First-principles data

α-Al2O3 [R-3c], Fe on Al's site, in its lowest form at each charge by DD-r²SCAN (remark: not checked against measurements) -> relaxation volume in charge state -1 with the Fermi level at the valence band maximum 6.9 Å³, relaxation volume at charge -1, Fermi level at the bottom of the conduction band -1.2 Å³
rutile germanium dioxide, Al(i) defect, in the lowest form on its migration path by DFT (PBEsol) (remark: not checked against measurements) -> relaxation volume in charge state +3 with the Fermi level at the valence band maximum 16.7 Å³, relaxation volume at charge +3, Fermi level at the bottom of the conduction band 41.4 Å³
4H-silicon carbide, Te(Si)–V(Si) pair, in the lowest form on its migration path by hybrid DFT (HSE06) (remark: a rival form or path lies close; not checked against measurements) -> relaxation volume in charge state +1 with the Fermi level at the valence band maximum -1.1 Å³, relaxation volume at charge +1, Fermi level at the bottom of the conduction band -0.7 Å³
NiAl [Pm-3m], Sb on Ni's site by DFT (r2SCAN) -> point-defect relaxation volume from a 216-site supercell calculation 16.4 Å³, minimum interatomic distance between the defect atom and Al 2.69 Å, Q_Bader(Sb), defect atom -1.48 e